{"compound": "tetragonal NiFeMn2", "space_group": "P4mm", "system": "(1 1 0) surface, thickness t = 3.5 Å", "method": "DFT-LDA", "remark": "doubtful: it includes the strain energy of another functional's geometry", "surface energy γ [J/m²]": 3.72}